DFT results

| Formula | Space group | Functional | n(0) | High-frequency dielectric constant | Real part of the complex refractive index at 589 nm | Δn(λ → ∞) | Optical birefringence at 589 nm | Optical absorption edge at 1 μm⁻¹ (direct transitions only) [eV] |
|---|---|---|---|---|---|---|---|---|
| NpP2ClO8 | C2/m | r²SCAN shifted to the HSE06 gap | 1.92 | 3.67 | 2.29 | 0.321 | 0.659 | 2.00 |